Relaxed structures from a DFT study of these cases:
- H2 adsorbed on a full inhibitor layer of dichlorodimethylsilane (bound by SiMe2Cl2 + H* → SiC2H6Cl* + HCl; 2.8 per nm²) on amorphous SiO2 with 4.1 OH per nm²
- the reaction C2H6ClSi* + H2 → C2H7ClSi + H* at a full inhibitor layer of dichlorodimethylsilane (bound by SiMe2Cl2 + H* → SiC2H6Cl* + HCl; 2.8 per nm²) on amorphous SiO2 with 4.1 OH per nm²

They can include metastable forms and reference structures, such as a clean host or a free molecule. Learned potentials proposed many of the starting structures, and made any amorphous part.

A slab (C8Cl4H34O60Si33), relaxed in r2SCAN+rVV10 with the first 34 atoms held:
139
Lattice="12.0481 0 0 -0.1842 12.0409 0 0 0 30" pbc="T T F"
H 6.495 8.504 6
H 1.397 2.37 6.221
H 5.891 4.253 6.189
H 11.44 11.547 6.235
O 0.269 11.591 6.618
O 0.771 2.226 6.933
O 8.161 3.645 7.092
H 10.633 4.226 7.212
Si 6.606 3.958 7.436
Si 6.571 8.685 7.449
Si 0.771 0.764 7.654
O 7.192 10.182 7.744
H 2.94 4.14 7.884
Si 9.444 3.98 8.027
O 5.941 2.668 8.148
O 7.549 7.546 8.092
O 5.076 8.57 8.086
O 2.237 0.405 8.21
O 6.488 5.182 8.481
O 9.145 0.083 8.704
O 11.695 0.874 8.784
O 9.067 5.368 8.81
O 3.884 10.753 8.875
O 9.703 2.679 8.951
Si 7.654 6.183 8.968
Si 7.948 10.878 9.001
Si 3.326 0.06 9.346
Si 10.2 1.178 9.301
Si 4.285 9.267 9.312
O 8.806 9.659 9.647
O 2.968 8.441 9.835
O 6.863 11.426 10.101
O 5.329 9.28 10.562
O 2.308 11.819 10.685
Si 3.015 4.305 9.327
O 3.045 5.899 9.467
O 4.473 1.161 9.661
Si 5.359 2.515 9.659
O 4.371 3.738 9.992
O 1.791 3.625 10.143
O 7.293 6.474 10.507
Si 2.864 7.026 10.577
O 6.537 2.65 10.769
O 10.343 1.095 10.903
Si 9.195 9.475 11.216
O 1.409 6.79 11.26
O 11.727 3.284 11.536
O 10.674 10.023 11.484
O 4.127 7.049 11.607
O 9.046 3.181 11.749
Si 1.292 3.324 11.656
O 9.012 7.96 11.735
Si 7.114 11.486 11.724
Si 10.454 2.367 11.912
Si 7.666 7.078 11.948
Si 4.977 8.414 11.934
O 7.927 0.883 12.026
Si 7.603 2.459 11.971
Si 1.99 0.309 12.12
O 8.188 10.363 12.101
O 1.968 1.941 12.197
O 0.295 11.858 12.312
O 6.416 7.959 12.521
O 1.683 4.581 12.642
Si 1.154 6.122 12.716
Si 11.414 10.641 12.777
O 5.935 11.279 12.823
O 3.997 9.29 12.872
O 7.971 5.881 12.977
O 2.713 11.617 13.237
O 11.668 6.138 13.274
O 0.264 9.394 13.291
O 10.753 1.844 13.403
O 7.072 2.841 13.452
H 4.926 4.83 13.649
O 1.9 7.172 13.721
O 10.396 11.271 13.889
Si 3.341 10.306 13.954
Si 1.13 8.493 14.316
Si 10.264 0.735 14.472
Si 8.503 5.639 14.479
Si 5.902 11.399 14.466
O 9.214 4.178 14.607
O 8.705 1.047 14.721
C 4.686 4.598 14.69
Si 7.36 1.955 14.81
H 4.83 3.529 14.85
H 3.628 4.826 14.842
Si 11.229 6.536 14.8
O 9.633 6.769 14.842
O 6.131 0.906 14.902
O 2.263 9.491 14.875
H 10.092 4.131 15.004
O 4.481 10.816 14.953
O 7.05 10.558 15.238
O 0.01 7.845 15.315
O 7.279 5.733 15.512
Cl 4.95 7.566 15.616
O 11.075 0.955 15.846
O 11.605 5.295 15.782
Si 5.678 5.628 15.856
H 11.446 10.091 16.045
Cl 1.969 0.79 16.193
O 7.254 2.843 16.152
H 8 3.43 16.314
H 9.197 8.836 16.531
H 7.735 7.87 16.741
Si 7.251 10.28 16.85
Si 0.079 0.305 16.914
C 11.779 10.509 16.994
C 8.261 8.759 17.088
H 1.469 3.482 17.238
H 0.676 10.039 17.268
Si 11.699 5.142 17.421
H 2.052 5.125 17.517
H 4.962 9.581 17.471
C 5.501 5.212 17.645
H 2.793 8.018 17.65
H 11.028 10.248 17.743
H 5.183 11.323 17.665
Cl 8.381 11.836 17.66
H 5.842 4.192 17.828
C 1.289 4.395 17.807
C 5.662 10.35 17.793
Cl 10.127 3.877 17.92
H 4.46 5.293 17.962
H 10.405 7.152 17.98
H 0.092 7.483 18.028
H 8.496 8.641 18.148
H 6.094 5.896 18.255
C 11.375 6.746 18.275
H 2.556 7.966 18.354
C 11.978 1.032 18.604
H 0.186 2.087 18.646
H 1.416 4.181 18.869
H 5.874 10.218 18.856
H 10.962 0.909 18.983
H 0.611 0.489 19.265
H 11.363 6.601 19.357

A slab (C8Cl4H34O60Si33), relaxed in r2SCAN+rVV10 with the first 34 atoms held:
139
Lattice="12.0481 0 0 -0.1842 12.0409 0 0 0 30" pbc="T T F"
H 6.495 8.504 6
H 1.397 2.37 6.221
H 5.891 4.253 6.189
H 11.44 11.547 6.235
O 0.269 11.591 6.618
O 0.771 2.226 6.933
O 8.161 3.645 7.092
H 10.633 4.226 7.212
Si 6.606 3.958 7.436
Si 6.571 8.685 7.449
Si 0.771 0.764 7.654
O 7.192 10.182 7.744
H 2.94 4.14 7.884
Si 9.444 3.98 8.027
O 5.941 2.668 8.148
O 7.549 7.546 8.092
O 5.076 8.57 8.086
O 2.237 0.405 8.21
O 6.488 5.182 8.481
O 9.145 0.083 8.704
O 11.695 0.874 8.784
O 9.067 5.368 8.81
O 3.884 10.753 8.875
O 9.703 2.679 8.951
Si 7.654 6.183 8.968
Si 7.948 10.878 9.001
Si 3.326 0.06 9.346
Si 10.2 1.178 9.301
Si 4.285 9.267 9.312
O 8.806 9.659 9.647
O 2.968 8.441 9.835
O 6.863 11.426 10.101
O 5.329 9.28 10.562
O 2.308 11.819 10.685
Si 3.008 4.301 9.327
O 3.018 5.893 9.487
O 4.473 1.162 9.662
Si 5.359 2.517 9.661
O 4.368 3.739 9.991
O 1.782 3.601 10.125
O 7.297 6.475 10.508
Si 2.849 7.033 10.587
O 6.539 2.652 10.772
O 10.347 1.092 10.904
Si 9.197 9.478 11.214
O 1.39 6.82 11.274
O 10.675 10.034 11.471
Si 1.301 3.325 11.648
O 11.731 3.281 11.554
O 4.116 7.054 11.613
O 9.018 7.963 11.733
Si 7.116 11.486 11.724
O 9.05 3.181 11.765
Si 10.456 2.358 11.912
Si 7.67 7.081 11.949
Si 4.974 8.415 11.936
O 7.94 0.881 12.016
Si 7.603 2.454 11.976
Si 1.992 0.315 12.118
O 8.187 10.36 12.101
O 1.982 1.948 12.194
O 0.29 11.882 12.304
O 6.415 7.957 12.519
O 1.709 4.599 12.601
Si 1.153 6.126 12.724
Si 11.421 10.65 12.761
O 5.937 11.29 12.825
O 3.998 9.298 12.873
O 7.987 5.888 12.976
O 2.706 11.625 13.242
O 11.679 6.091 13.318
O 0.288 9.411 13.258
O 10.733 1.863 13.42
O 7.067 2.819 13.457
H 4.92 4.732 13.691
O 1.892 7.179 13.73
O 10.399 11.272 13.873
Si 3.337 10.312 13.955
Si 1.126 8.51 14.307
H 10.092 3.976 14.437
Si 10.269 0.725 14.481
Si 8.506 5.631 14.483
Si 5.901 11.396 14.471
O 8.708 1.032 14.73
O 9.179 4.16 14.673
C 4.685 4.526 14.738
Si 7.366 1.945 14.823
Si 11.239 6.541 14.837
O 9.64 6.754 14.845
O 6.137 0.898 14.922
H 1.148 2.754 14.875
H 0.827 3.423 14.852
H 4.824 3.461 14.924
H 3.628 4.763 14.891
O 2.26 9.499 14.874
O 4.476 10.822 14.953
O 7.04 10.536 15.234
O -0.015 7.891 15.295
O 7.278 5.706 15.507
Cl 4.919 7.504 15.627
O 11.097 0.923 15.845
O 11.661 5.363 15.86
Si 5.684 5.58 15.877
H 11.288 10.042 16.13
O 7.277 2.834 16.165
H 8.049 3.383 16.34
Cl 1.968 0.59 16.386
H 9.167 8.797 16.528
H 7.7 7.841 16.726
Si 7.223 10.247 16.847
Si 0.003 0.24 16.986
C 8.231 8.724 17.082
C 11.629 10.453 17.079
H 1.406 3.427 17.347
H 4.92 9.556 17.427
H 0.512 9.954 17.352
Si 11.721 5.189 17.492
H 2.072 5.034 17.635
C 5.537 5.18 17.672
H 5.162 11.288 17.684
Cl 8.334 11.812 17.666
H 10.872 10.217 17.829
C 5.627 10.305 17.78
H 5.876 4.16 17.858
C 1.261 4.351 17.908
Cl 10.085 4.021 18.007
H 4.502 5.268 18.003
H 10.609 7.325 18.004
H 0.315 7.469 18.14
H 8.461 8.593 18.142
H 6.143 5.866 18.267
C 11.512 6.815 18.343
C 11.844 1.026 18.641
H 0.036 2.085 18.644
H 5.832 10.131 18.839
H 10.819 0.907 18.994
H 1.349 4.135 18.974
H 0.464 0.521 19.344
H 11.434 6.673 19.423

A slab (C8Cl4H32O60Si33), relaxed in r2SCAN+rVV10 with the first 34 atoms held:
137
Lattice="12.0481 0 0 -0.1842 12.0409 0 0 0 30" pbc="T T F"
H 6.495 8.504 6
H 1.397 2.37 6.221
H 5.891 4.253 6.189
H 11.44 11.547 6.235
O 0.269 11.591 6.618
O 0.771 2.226 6.933
O 8.161 3.645 7.092
H 10.633 4.226 7.212
Si 6.606 3.958 7.436
Si 6.571 8.685 7.449
Si 0.771 0.764 7.654
O 7.192 10.182 7.744
H 2.94 4.14 7.884
Si 9.444 3.98 8.027
O 5.941 2.668 8.148
O 7.549 7.546 8.092
O 5.076 8.57 8.086
O 2.237 0.405 8.21
O 6.488 5.182 8.481
O 9.145 0.083 8.704
O 11.695 0.874 8.784
O 9.067 5.368 8.81
O 3.884 10.753 8.875
O 9.703 2.679 8.951
Si 7.654 6.183 8.968
Si 7.948 10.878 9.001
Si 3.326 0.06 9.346
Si 10.2 1.178 9.301
Si 4.285 9.267 9.312
O 8.806 9.659 9.647
O 2.968 8.441 9.835
O 6.863 11.426 10.101
O 5.329 9.28 10.562
O 2.308 11.819 10.685
Si 3.024 4.306 9.329
O 3.047 5.9 9.475
O 4.477 1.161 9.665
Si 5.366 2.514 9.662
O 4.383 3.74 9.994
O 1.804 3.618 10.144
O 7.296 6.476 10.509
Si 2.859 7.028 10.585
O 6.562 2.655 10.764
O 10.336 1.077 10.901
Si 9.204 9.478 11.213
O 1.406 6.786 11.27
O 11.744 3.255 11.531
O 10.68 10.031 11.475
O 4.124 7.055 11.612
Si 1.312 3.321 11.66
O 9.02 7.962 11.724
Si 7.114 11.474 11.725
O 9.078 3.163 11.844
Si 10.495 2.321 11.922
Si 7.661 7.101 11.945
Si 4.97 8.421 11.937
O 7.944 0.869 12.006
Si 7.606 2.435 11.98
Si 1.996 0.308 12.123
O 8.189 10.354 12.102
O 1.989 1.941 12.2
O 0.296 11.87 12.304
O 6.416 7.985 12.516
O 1.689 4.579 12.641
Si 1.15 6.117 12.731
Si 11.432 10.636 12.769
O 5.943 11.292 12.836
O 3.996 9.298 12.875
O 7.951 5.929 12.999
O 2.714 11.618 13.242
O 11.669 6.12 13.297
O 0.303 9.398 13.252
O 10.784 1.815 13.415
O 7.073 2.807 13.46
H 9.316 3.849 13.658
H 4.98 4.755 13.733
O 1.903 7.17 13.727
O 10.415 11.251 13.891
Si 3.337 10.306 13.963
Si 1.13 8.494 14.311
Si 10.283 0.709 14.488
O 9.248 4.24 14.539
Si 8.501 5.684 14.498
Si 5.905 11.391 14.483
O 8.717 1.029 14.697
Si 7.375 1.932 14.83
C 4.731 4.553 14.777
Si 11.238 6.519 14.833
O 6.141 0.895 14.939
H 3.673 4.794 14.914
O 9.643 6.786 14.882
O 2.262 9.492 14.879
H 4.863 3.488 14.968
O 4.48 10.815 14.959
O 7.05 10.542 15.247
O -0.009 7.875 15.293
O 7.313 5.751 15.57
Cl 4.938 7.529 15.67
O 11.699 5.354 15.844
O 11.068 0.917 15.871
Si 5.716 5.611 15.926
H 11.473 10.068 16.09
Cl 1.964 0.797 16.2
O 7.327 2.843 16.155
H 8.128 3.346 16.343
H 9.219 8.846 16.559
H 7.765 7.869 16.75
Si 0.085 0.293 16.942
Si 7.256 10.272 16.863
C 11.809 10.496 17.032
C 8.279 8.762 17.106
H 1.445 3.441 17.296
H 0.714 10.036 17.298
Si 11.722 5.156 17.466
H 4.964 9.57 17.471
H 2.068 5.053 17.65
C 5.564 5.198 17.718
H 5.19 11.309 17.699
Cl 8.37 11.847 17.657
H 11.07 10.23 17.791
C 5.666 10.332 17.806
Cl 10.092 3.952 17.938
H 5.944 4.192 17.901
C 1.272 4.34 17.89
H 4.522 5.241 18.039
H 10.546 7.245 18.014
H 0.247 7.443 18.143
H 8.504 8.64 18.168
H 6.136 5.905 18.322
C 11.466 6.761 18.345
C 11.969 1.035 18.621
H 0.073 2.109 18.637
H 1.355 4.087 18.948
H 5.88 10.177 18.866
H 10.977 0.824 19.026
H 0.664 0.569 19.274
H 11.398 6.605 19.423

A slab (C6Cl3H27O60Si32), relaxed in r2SCAN+rVV10 with the first 34 atoms held:
128
Lattice="12.0481 0 0 -0.1842 12.0409 0 0 0 30" pbc="T T F"
H 6.495 8.504 6
H 1.397 2.37 6.221
H 5.891 4.253 6.189
H 11.44 11.547 6.235
O 0.269 11.591 6.618
O 0.771 2.226 6.933
O 8.161 3.645 7.092
H 10.633 4.226 7.212
Si 6.606 3.958 7.436
Si 6.571 8.685 7.449
Si 0.771 0.764 7.654
O 7.192 10.182 7.744
H 2.94 4.14 7.884
Si 9.444 3.98 8.027
O 5.941 2.668 8.148
O 7.549 7.546 8.092
O 5.076 8.57 8.086
O 2.237 0.405 8.21
O 6.488 5.182 8.481
O 9.145 0.083 8.704
O 11.695 0.874 8.784
O 9.067 5.368 8.81
O 3.884 10.753 8.875
O 9.703 2.679 8.951
Si 7.654 6.183 8.968
Si 7.948 10.878 9.001
Si 3.326 0.06 9.346
Si 10.2 1.178 9.301
Si 4.285 9.267 9.312
O 8.806 9.659 9.647
O 2.968 8.441 9.835
O 6.863 11.426 10.101
O 5.329 9.28 10.562
O 2.308 11.819 10.685
Si 3.013 4.308 9.328
O 3.031 5.901 9.471
O 4.476 1.163 9.666
Si 5.359 2.521 9.66
O 4.375 3.745 9.99
O 1.799 3.613 10.146
O 7.301 6.471 10.511
Si 2.858 7.028 10.586
O 6.546 2.675 10.772
O 10.32 1.068 10.901
Si 9.217 9.481 11.211
O 1.411 6.793 11.28
O 11.733 3.252 11.52
O 10.7 10.013 11.486
O 4.135 7.046 11.6
Si 1.302 3.318 11.661
O 9.018 7.969 11.722
Si 7.115 11.471 11.722
O 9.066 3.166 11.827
Si 10.481 2.323 11.908
Si 7.666 7.101 11.946
Si 4.972 8.415 11.934
O 7.895 0.884 12.029
Si 7.591 2.455 11.984
Si 1.998 0.297 12.129
O 8.223 10.384 12.096
O 1.969 1.931 12.201
O 0.31 11.831 12.335
O 6.42 7.988 12.511
O 1.667 4.578 12.643
Si 1.148 6.127 12.741
Si 11.433 10.605 12.799
O 5.946 11.232 12.823
O 3.984 9.279 12.871
O 7.964 5.934 13.004
O 2.736 11.612 13.237
O 11.671 6.166 13.306
O 0.258 9.356 13.327
O 10.762 1.813 13.399
O 7.092 2.855 13.477
H 9.331 3.88 13.619
H 4.969 4.793 13.743
O 1.923 7.165 13.736
O 10.409 11.244 13.904
Si 3.336 10.29 13.962
Si 1.135 8.462 14.36
Si 10.267 0.705 14.471
O 9.34 4.28 14.499
Si 8.536 5.701 14.5
Si 5.905 11.364 14.464
O 8.698 1.01 14.689
Si 7.362 1.923 14.804
C 4.744 4.595 14.793
O 6.127 0.881 14.869
Si 11.254 6.499 14.876
O 9.662 6.814 14.89
O 2.259 9.492 14.888
H 4.882 3.531 14.987
H 3.69 4.833 14.958
O 4.49 10.784 14.958
O 7.063 10.557 15.257
O 0.05 7.812 15.382
O 7.348 5.754 15.568
Cl 5.027 7.586 15.614
H 11.18 4.468 15.673
O 11.04 0.963 15.847
O 11.671 5.279 15.854
Si 5.752 5.657 15.918
Cl 1.971 1.035 16.008
O 7.336 2.863 16.117
H 9.348 9.03 16.534
H -0.124 10.249 16.521
H 7.97 7.961 16.773
Si 0.16 0.632 16.936
H 7.574 2.4 16.927
Si 7.285 10.305 16.869
C 8.431 8.89 17.111
C -0.064 10.888 17.403
H 5.058 9.454 17.524
C 5.567 5.296 17.719
H 5.157 11.209 17.691
Cl 8.272 11.99 17.673
C 5.705 10.275 17.827
H 5.857 4.267 17.932
H 0.045 2.831 18.033
H 4.533 5.439 18.034
H 0.827 10.604 17.965
H 11.104 10.688 18.02
H 8.696 8.788 18.165
H 6.199 5.964 18.308
C -0.023 1.792 18.36
H 11.056 1.642 18.843
H 5.938 10.173 18.89
H 0.758 1.62 19.103
